DFT results

crystal, space group, case, functional, remark, result
MgTaNi2, P4/mmm, -, MS2, -, density of states within about 0.2 eV of the Fermi level 0.533 states/eV per atom; mean Fermi velocity 4.000 10⁵ m/s
Mo4CrMn3, P4/mmm, +3% biaxial strain in the (001) plane, LDA, -, magnetic moment 0.5 μB per atom
NbCoSi, P-62m, -, r²SCAN, -, density of states within about 0.2 eV of the Fermi level 0.382 states/eV per atom
Ru2Co3Ga, Cmmm, on the lattice of Fe2Co3Ga, GGA-PBEsol, -, mean distance to the nearest neighbour 2.386 Å; mean distance from the Ru site to its 8 nearest neighbours 2.496 Å
TiPtRu2Si4, Pm, -, r²SCAN, -, formation energy -0.6 eV per atom
Cd5OS4, I-4m2, -, r²SCAN, -, calculated smallest direct gap 1.145 eV
Sc4PSe3, I4/mmm, -, AM05, -, formation energy -1.7 eV per atom
Co7In, Fm-3m, -, r²SCAN, doubtful, density of states within about 0.2 eV of the Fermi level 0.836 states/eV per atom
FeCo8, I4/mmm, -0.8% uniaxial strain along [100], GGA-PBEsol, -, "density of states within about 0.2 eV of the Fermi level 1.053 states/eV per atom; spin polarisation near the Fermi level -69.06 %; largest spin moment on one atom 2.534 μB; energy relative to the unstrained cell 0.647 meV/atom; uniaxial stress, positive in tension -2.369 GPa"
MgLu2S3, P-3m1, -, HSE03, without LO-TO splitting, highest zone-center phonon 350 cm⁻¹
Zr3As4, I-43d, -, r²SCAN, -, density 6.988 g/cm³; mean distance to the nearest neighbour 2.788 Å; lattice constant a 8.168 Å; mean distance from the As site to its 9 nearest neighbours 2.911 Å
AgHS, Aem2, -, PBEsol+D3(BJ), -, electron effective mass 0.45 electron masses
CdBe2S2Se, R3m, -, r²SCAN, -, bulk modulus 73 GPa
TiSnPtSe6, P3m1, -, HSE06+D3(BJ), doubtful: it includes the strain energy of another functional's geometry, formation energy -0.7 eV per atom
WMo3S4Te4, P-6m2, +1.5% shear strain between [11-20] and [1-100], HSE06+D3(BJ), -, calculated band gap 0.0 eV
Zr2SnSSe5, Cm, +0.8% biaxial strain in the (001) plane, HSE06+D3(BJ), -, calculated smallest direct gap 0.957 eV
NiSe2, Pa-3, -, HSE, -, density of states within about 0.4 eV of the Fermi level 0.308 states/eV per atom
TiVNi2Si4, I4/mmm, -, GGA-PBEsol, -, volume 12 Å³ per atom
orthorhombic CaZrO3, Pnma, at 12 GPa, TM, -, calculated band gap 4.3 eV
Sc5RhCu4, P4/mmm, -, r²SCAN, -, volume 17 Å³ per atom
MgAgAlSe3, Cc, -, r2SCAN+rVV10, doubtful: it includes the strain energy of another functional's geometry, formation energy -0.9 eV per atom
Mn8Ge, I4/mmm, -1.6% biaxial strain in the (001) plane, MS-PBEl, -, calculated band gap 0.0 eV
V2GaSi, P6_3/mmc, -, PET-OMAD-S (machine-learned potential), without LO-TO splitting, highest zone-center phonon 469 cm⁻¹
ScPt2Ga7, I4/mmm, +2.4% biaxial strain in the (110) plane, GGA-PBEsol, -, "density of states within about 0.2 eV of the Fermi level 0.276 states/eV per atom; mean in-plane stress, positive in tension 3.479 GPa"